Simulation summary

2H-MoS₂ (P6₃/mmc), defect pair of S-site P and the Mo vacancy (P_S–V_Mo), 2H polytype, at the measured lattice, charge -3, C1 but nearly Cs symmetry | HSE06 (remark: the structure may be metastable in r2SCAN) | P–S bond length at the defect 2.070 angstrom